First-principles data

We ran transition-state theory on r2SCAN+rVV10 on the etch step CF3I(g) → CF2 (on 1 Al) + F (on 1 Al) + I (on 1 Al), where the CF2 is held only through its F, with no bond from its C to the surface (CF3I breaking its C-I bond) on bare AlN(10-10) (0.93 nm² cell) (remark: not checked against measurements) and found that its log10 of the reaction rate per free site in s⁻¹ from the gas phase at 1 Torr and 250 °C is 2.5, its log10 of the reaction rate per free site in s⁻¹ from the gas phase at 1 Torr and 600 °C is 2.2, its log base 10 of the per-second reaction rate constant of the adsorbed species at 25 °C is -2.9, its log base 10 of the per-second reaction rate constant of the adsorbed species at 250 °C is 3.8 and its log base 10 of the per-second reaction rate constant of the adsorbed species at 600 °C is 7.3.
When an H atom (neighbours Zn at 1.79 Å (which has 4 O), In at 2.03 Å (4 O); nearest O at 2.67 and 2.70 Å) at an O vacancy with one H 2.6 Å away (charge 0; as H on metal; the missing O was bonded to 3 In; the metals nearest to the vacant site are In at 2.0 Å, In at 2.1 Å, In at 2.3 Å, Zn at 3.3 Å and Zn at 3.3 Å) in amorphous In-Zn mixed oxide with a molar In-to-Zn ratio of 5:1 is calculated with DFT-r2SCAN (remark: not checked against measurements; a learned potential made the glass; it may ionize in a larger cell; this form is never the stable one in HSE06), the Fermi contact term of the ¹H hyperfine interaction is 39.8 MHz, the ¹H A-tensor principal value (smallest by absolute value) is 38.6 MHz, the ¹H HFCC (intermediate-magnitude principal component) is 38.9 MHz and the strongest principal hyperfine coupling to the hydrogen-1 nucleus is 41.8 MHz.
We ran HSE06//r2SCAN+rVV10 on the removal of one surface atom as WO2Br2(g) on initially clean monoclinic WO3(001) with 5.5 HBr per nm² adsorbed (in-plane supercell area: 1.08 nm2) (remark: not checked against measurements; an upper bound) and found that its E_rem, lowest value among the sites found, any ligands sourced from the surface is 2.84 eV.
We ran DFT-HSE06 on C on Si's site near the interface of nitrided SiO2 on the polar faces of 4H-SiC (C-face 4H-SiC(000-1) with nitrided SiO2, site bonded to 4 O in the amorphous SiO2, 1.9 Å from interface 2) (remark: one site in one model; includes a wider rearrangement of the stack; its rebonding leaves an atom further out short of a bond; involves a charge that breaks a bond of the interface's own; not converged with the cell's size; this method missed its lab check) and found that its (0/-1) charge transition level above the VBM of 4H-SiC is 1.95 eV, its depth of the 0/-1 charge transition level below the conduction band edge of 4H-SiC is 1.19 eV, its 0/-1 trap level above the valence band edge of amorphous SiO2 is 4.23 eV, its (0/-1) charge transition level below the CBM of amorphous SiO2 is 3.24 eV, its (-1/-2) charge transition level above the VBM of 4H-SiC is 2.22 eV and its depth of the -1/-2 charge transition level below the conduction band edge of 4H-SiC is 0.92 eV.
We ran DD-RSH-CAM on cadmium substituting for zirconium (Cd_Zr) in ordered Hf0.5Zr0.5O2 (P-1, #2) (chemically ordered alloy) (remark: this charge state isn't settled) and found that its shortest Cd–O bond length, q = +2 is 2.13 angstrom and its Cd displacement from the ideal lattice site, charge state +2 is 0.29 angstrom.
When the aqueous cleavage of the Hf-N bond of Hf(OH)3-NH2 (a cluster model of the oxidised surface of a nitride of Hf) by HF (3 further explicit waters, etchant at 1 mol/L, a path on which the metal first binds the new group) is calculated with r2SCAN-D4/SMD//B3LYP-D4 (remark: this method missed its lab check; includes the metal's uptake of water; the metal may hold too few waters), the Gibbs free energy of association of the separated reactants into the reactant complex at 25 °C is -129.2 kJ mol⁻¹, the activation free energy from the separated reactants to the first transition state (Hf–F bond formation) at 25 °C is -89.8 kJ mol⁻¹, the intermediate free energy referenced to the free reactants (bond not yet broken, entering group other than water bonded to the metal, 25 °C) is -164.5 kJ mol⁻¹, the G_rel(TS2) at 25 °C (Hf–N bond rupture, isolated reactants = 0) is -113.6 kJ mol⁻¹ and the ΔGPC relative to isolated reactants (T = 25 °C) is -160.6 kJ mol⁻¹.
We ran DFT-PBEsol on the band of the antisymmetric deformation of CH3 bonded to Al (10 modes per cell) at the reacting site after the step O-SiMe3* + Al2Me6 → O-Al2Me5* + SiMe4 (earlier: SiMe3(NMe2) binds at O-H and loses NMe2 as HNMe2) on hydroxyl-terminated α-Al2O3(0001) (15.3 μ-OH/nm²) (slab model with a cell area of 1.4 nm²) (remark: not checked against measurements; the product may have lower forms; rough, from few k-points) and found that its absolute IR intensity A per cell (E ∥ surface, both directions summed) is 8.5 km/mol.
When single Ga atom on freestanding monolayer 1H-MoSe2 with an O_Se substitutional defect in the upper face (relaxed adsorption geometry, approach from above) is calculated with r2SCAN+rVV10 (remark: the spin state depends on the k-mesh), the Hirshfeld moment on Ga is 0.00 Bohr magnetons and the total magnetization is 1 Bohr magnetons.